Computed values

MACE-MPA-0 (machine-learned potential) gives Mg2SnS4 [Pnma] (-1.2% uniaxial strain along [010]) a strain energy of 0.663 meV atom⁻¹ and a tension-positive uniaxial stress of -0.798 GPa. DFT (PBE) predicts that Ba3BPO7 [P63mc] (-0.75% uniaxial strain along [0001]) has a strain energy of 0.288 meV atom⁻¹ and a tension-positive uniaxial stress of -0.744 GPa. DFT (PBEsol) gives AlIn5As6 [Cm] (-3% uniaxial strain along [010], other dimensions held) a strain energy of 8.585 meV atom⁻¹ and a tension-positive uniaxial stress of -3.259 GPa. PET-MAD-S 1.6+D3(BJ) (machine-learned potential) predicts that rhombohedral antimony(III) telluride [R-3m, no. 166] (+2% equibiaxial strain in (0001), other strain components zero) has a strain energy of 6.198 meV atom⁻¹ and an average in-plane normal stress (+ tensile, − compressive) of 1.446 GPa. MACE-MPA-0 (machine-learned potential) predicts that Al4PAs2Sb [Pmm2] (-1% uniaxial strain along [001]) has a strain energy of 0.449 meV atom⁻¹ and a tension-positive uniaxial stress of -0.589 GPa. PBE+D3(BJ) predicts that CaSn2ZnO4 [I4mm] (+1% biaxial strain in the (001) plane) has a strain energy of 1.229 meV atom⁻¹ and an average in-plane normal stress (+ tensile, − compressive) of 1.173 GPa. vdW-DF2 gives tetragonal LiBiO2 [P4mm, no. 99] (under biaxial strain of +1.5% in the (100) plane) (remark: doubtful: the cell's symmetry or starting geometry may have kept it from a lower structure) a strain energy of -0.381 meV atom⁻¹ and an average in-plane normal stress (+ tensile, − compressive) of -0.178 GPa. MACE-MPA-0 (machine-learned potential) gives tetragonal Mg2ZnO3 [I4/mmm, no. 139] (shear strain of +1.5% between the [001] and [110] directions) a strain energy of 0.787 meV atom⁻¹ and a tangential stress of 1.708 GPa. MACE-MPA-0 (machine-learned potential) gives MgZn5O6 [R3] (-1% biaxial strain in the (0001) plane) a strain energy of 1.670 meV atom⁻¹ and an average in-plane normal stress (+ tensile, − compressive) of -2.186 GPa. PET-MAD-S 1.6+D3(BJ) (machine-learned potential) gives a sheet of ZrSnS4 (+3% uniaxial strain in its plane, at right angles to a shortest lattice vector, other dimensions held) a strain energy of 6.555 meV atom⁻¹ and an in-plane uniaxial stress (+ tensile, − compressive) of 1.794 N/m. PET-MAD-S 1.6 (machine-learned potential) gives MgZnSe2 [Cm] (-0.8% biaxial strain in the (100) plane) a strain energy of 0.846 meV atom⁻¹ and an average in-plane normal stress (+ tensile, − compressive) of -0.706 GPa. PBEsol+D3(BJ) predicts that KLuS2 [R-3m] (+1.5% biaxial strain in the (10-10) plane) has a strain energy of 3.562 meV atom⁻¹ and an average in-plane normal stress (+ tensile, − compressive) of 1.620 GPa. PET-OMat-S (machine-learned potential) gives orthorhombic Mn2FeNi3 [Pmmm, no. 47] (shear strain of +6.75% between the [010] and [100] directions) a strain energy of 17.18 meV atom⁻¹ and a tangential stress of 6.905 GPa. DFT (PBE) gives spinel cadmium indate [Fd-3m, no. 227] (+1.5% [110] uniaxial strain, lateral dimensions fixed) a strain energy of 1.719 meV atom⁻¹ and a tension-positive uniaxial stress of 2.838 GPa. SevenNet-l3i5+D3(BJ) (machine-learned potential) predicts that MoSSe [Cm] (+1.5% biaxial strain in the (100) plane, other dimensions held) has a strain energy of 5.834 meV atom⁻¹ and an average in-plane normal stress (+ tensile, − compressive) of 3.222 GPa. MACE-MPA-0 (machine-learned potential) predicts that InBP2 [P3m1] (+2% uniaxial strain along [0001]) has a strain energy of 2.084 meV atom⁻¹ and a tension-positive uniaxial stress of 1.693 GPa.